compound, space group, case, functional, remark, result, experiment
NaCoNi₂O₆ (010), "C2/m, No. 12", d_slab = 12.5 Å, r2SCAN+rVV10, -, maximum spin magnetic moment on a single atom 0.814 μ_B, -
V₃W₃Mo₂ (010), "Immm, No. 71", d_slab = 8.7 Å, r2SCAN, -, surface energy 3.13 J/m², -
Ag₂In₂SiSe₆, "Cc, No. 9", "neutral vacancy on the Se sublattice (site 3 of 6), simulation box of 44 atoms", r2SCAN, -, calculated widest DOS gap near the Fermi level EF 1.061 eV; calculated ε(lowest unoccupied) − ε(highest occupied) 1.061 eV, "undoped Ag2In2SiSe6 (Cc): optical gap = 1.72 eV (single crystal, 200 K)"
Al₃B₄N₇, "R3m, No. 160", -, PET-OMat-S (machine-learned potential), -, Voigt–Reuss–Hill shear modulus 165.9 GPa; VRH-averaged elastic modulus E 409.5 GPa; elastic modulus C11 465.9 GPa; elastic modulus C12 161.8 GPa; elastic modulus C13 90.76 GPa; elastic modulus C33 707.6 GPa, -
PbCdSn₂S₄, "Pm, No. 6", -, rVV10, -, Voigt–Reuss–Hill shear modulus 16.85 GPa; VRH-averaged elastic modulus E 43.70 GPa; Poisson's ratio (Hill) 0.296, -
SrAu₈Ag₃, "Cm, No. 8", "Zn at the Ag position (next to 3 Ag, 12 Au and 1 Sr), site fraction 1/9", HSE06, doubtful: it includes the strain energy of another functional's geometry, substitution energy E_sub 0.15 eV, -
In₂Al₈N₈SbAs, "P4̄, No. 81", -, HSE06, -, volume 13.6 Å³ per atom, -
YVO₄, "I4₁/amd, No. 141", "Pb at the vanadium position, site fraction 1/6", r2SCAN, -, cell parameter a 7.165 Å; cell length c 6.433 Å; avg. dopant–NN distance (4 neighbors) 2.010 Å; per-atom volume change ΔV/V0 3.420 %, -
Rb₂CdSnTe₄, "I4̄2m, No. 121", -, HSE06, -, calculated minimum direct band gap 1.956 eV, -
SrCa₃Hf₄O₁₂, "Pm, No. 6", "In at the Ca position (site 2 of 3), site fraction 1/6", HSE06, -, substitution energy E_sub 5.36 eV, -
HfTi₂VSi₈, "P1, No. 1", "neutral vacancy on the Ti sublattice (site 2 of 2), relative to the pure elements, supercell of 36 atoms", r2SCAN, -, E_f 2.41 eV, -
Bi₂Si₃O₉, "P6₃/m, No. 176", "Rh at the Si position, site fraction 1/6", HSE06, -, cell length c 9.737 Å; per-atom volume change ΔV/V0 -0.305 %, -
Hf₂Si, "I4/mcm, No. 140", "In at the Si position, site fraction 1/8", optB88-vdW, -, electronic density of states near the Fermi level (within about 0.4 eV) 0.553 states/eV per atom, -
Ir₄Cu, "I4/m, No. 87", -, HSE06, -, electronic density of states near the Fermi level (within about 0.2 eV) 0.650 states/eV per atom, -
Au₆Ag₂Zn₃ (001), "C2/m, No. 12", d_slab = 10.3 Å, optB88-vdW, doubtful: it includes the strain energy of another functional's geometry, surface energy 1.20 J/m², -
Ge₈S₃Se₄Te, "Pm, No. 6", "neutral Se antisite on the S site (site 3 of 3), relative to the pure elements, supercell of 32 atoms", PET-MAD-S 1.6 (machine-learned potential), doubtful: it includes the strain energy of another functional's geometry, E_f 0.13 eV, -
Co₂Pt₂NiAl (110), "P4mm, No. 99", d_slab = 7.6 Å, r2SCAN, -, ⟨dNN⟩ 2.498 Å; slab thickness d between the centres of the outermost atoms 6.121 Å; min. internuclear distance 2.338 Å, -
InGaSe₂, "P1̄, No. 2", -, PET-OMat-S (machine-learned potential), -, bulk modulus 12 GPa, -
MoO₃, "Pnna, No. 52", "N at the O position (next to 2 Mo), site fraction 1/24", r2SCAN, -, substitution energy E_sub 4.79 eV, -
Ti₅FeN₆ (010), "C2/m, No. 12", d_slab = 4.5 Å, HSE06, not the ground state, magnetization M 0.32 μB/atom, -
pyrite-type SnN₂, -, "neutral vacancy on the N sublattice, 24-atom supercell, Sn-rich conditions", HSE06, doubtful: it includes the strain energy of another functional's geometry, E_f 2.03 eV, -
Sc₄CNS₂, "P2/m, No. 10", -, r2SCAN, -, cell parameter a 5.904 Å; lattice constant b 3.412 Å; cell length c 6.174 Å; D_calc 3.803 g cm⁻³; ⟨dNN⟩ 2.381 Å; average distance from Sc to its 6 nearest neighbors 2.461 Å, -
ScFeSi, P4/nmm, "(100) surface, 7.8 Å film", HSE06, -, magnetization M 0.41 μB/atom, -
Nb₂Mo₆C₃N₅, "P3m1, No. 156", "W at the Mo position (site 2 of 6), with 5.56% tungsten", LDA, -, electronic density of states near the Fermi level (within about 0.4 eV) 0.341 states/eV per atom, -
CdSn₅Se₆, "C2/m, No. 12", -, r2SCANh, -, calculated widest DOS gap near the Fermi level EF 0.598 eV; calculated ε(lowest unoccupied) − ε(highest occupied) 0.598 eV, -
SnGe₈C (112̄0), "R3m, No. 160", d_slab = 5.9 Å, r2SCAN, -, workfunction 4.49 eV, -
Zr₃Fe₂Cu, "P4/mmm, No. 123", -, EAM (force field), -, lowest optical-branch frequency at the BZ center (negative for an imaginary mode) 106.3 cm-1, -
MnPtF6, R-3, "(10-10) surface, 7.6 Å film", r2SCAN+rVV10, not the ground state, maximum spin magnetic moment on a single atom 4.143 μ_B, -
RuB₂, -, "film, in (110) orientation,, approx. thickness 7 Å, Al instead of the outermost B", LDA, -, electronic density of states near the Fermi level (within about 0.2 eV) 0.215 states/eV per atom, -
InGaS₃, "P6₁, No. 169", "Ir at the In position, site fraction 1/6", r2SCAN+D3(BJ), -, substitution energy E_sub 2.46 eV, -
Ca3SeC3, P-6m2, "(11-20) surface, 8.1 Å film", LDA, -, ionization energy 3.39 eV, -
Pb₂TiNbO₆, "Fm3̄m, No. 225", "Bi at the Pb position, site fraction 1/8", HSE06, -, electronic density of states near the Fermi level (within about 0.4 eV) 0.310 states/eV per atom, -